{"formula": "C at the Mo(110)/TiN(001) coincidence interface", "case": "lowest-energy interstitial position, area per solute 0.84 nm², commensurate at 12:10 surface cells, twist angle of 26.2°, in-plane strains of -1.9% and -4.1% in TiN", "xc": "r2SCAN", "remark": "not checked against measurements; an idealized interface, with no sites tried inside the TiN", "segregation energy from an interstitial site in bulk Mo (negative if bound) [eV]": -2.68}
{"formula": "interfacial C at coincident Mo(110)/w-AlN(0001̄) (N-terminated)", "case": "interfacial solute density of one atom per 0.84 nm², 6:5 surface cells in coincidence at 19.5°, AlN side strained by 1.4% and -0.6%", "xc": "r2SCAN", "remark": "not checked against measurements; an idealized interface, with no sites tried inside the AlN", "segregation energy from an interstitial site in bulk Mo (negative if bound) (most stable site) [eV]": -1.33}
{"formula": "solute C at the Mo(110)/bcc-Ta(110) CSL heterointerface", "case": "one impurity atom per 0.63 nm², near-coincidence match of 9:8 surface cells, in-plane rotation 19.5°, misfit accommodated by straining the tantalum 1.1% and 1.1%", "xc": "PBEsol", "remark": "not checked against measurements; an idealized interface, with no sites tried inside the Ta; an atom of the conductor has entered the other material", "segregation energy from an interstitial site in bulk Mo (negative if bound) (most stable site) [eV]": -1.13}
{"formula": "H solute at the Σ13 (510)/[001] symmetrical tilt grain boundary of bcc Mo", "case": "A = 0.76 nm² per solute", "xc": "r2SCAN", "remark": "this method missed its lab check", "segregation energy from an interstitial site in bulk Mo (negative if bound) (most stable site) [eV]": -1.00}
{"formula": "O at the coincidence interface of Mo(110) with O-terminated α-quartz SiO2(0001)", "case": "interfacial solute density of one atom per 1.19 nm², 17:6 surface cells in coincidence at 4.7°, SiO₂ side strained by -0.9% and -4.3%", "xc": "r2SCAN", "remark": "not checked against measurements; an idealized interface, with no sites tried inside the SiO2; the partner has distorted", "segregation energy from an interstitial site in bulk Mo (negative if bound) (most stable site) [eV]": -3.41}
{"formula": "carbon at the coincidence-lattice interface of molybdenum (110) with the nitrogen-terminated (0001) face of WC-type TaN", "case": "interfacial solute density of one atom per 1.05 nm², 15:14 surface cells in coincidence at 0.4°, TaN side strained by 1.4% and -0.7%", "xc": "RPBE", "remark": "not checked against measurements; an idealized interface, with no sites tried inside the TaN", "segregation energy from an interstitial site in bulk Mo (negative if bound) (most stable site) [eV]": -1.88}